{"compound": "Cs3F2Cl", "space_group": "P-3m1", "system": "(10-10) surface, 3.8 Å film", "method": "PBEsol+D3(BJ)", "remark": "doubtful: it includes the strain energy of another functional's geometry", "γ_surf [J/m²]": 0.37}